reaction Rh(EtCp)(CO)2* → Rh(cyclo[C(CHCH3)CHCHCHCH])(CO)2* + H* on Rh(111) precovered with 7.6 CO per nm², A = 1.57 nm²; harmonic transition-state theory on RPBE//rev-vdW-DF2 (remark: any barrier to entering the layer is left out; may be too fast, as any rise to the separated fragments isn't counted); log₁₀ of the reaction probability per gas-surface collision at 300 °C, without blocking by the layer -19.9
dissociation of adsorbed MoOCl4 into adsorbed MoCl4 and O on NH-precovered Mo(321) (10.8 NH per nm²), A = 1.11 nm²; harmonic transition-state theory on r2SCAN+rVV10//rev-vdW-DF2 (remark: the same calculation in rev-vdW-DF2 missed its lab check on clean surfaces' barriers; the layer rearranges into a higher form than its reference, and a lower one may exist; only an estimate, as no saddle converged; may be too fast, as any rise to the separated fragments isn't counted); log₁₀ of the reaction probability per gas-surface collision at 300 °C, without blocking by the layer 0.0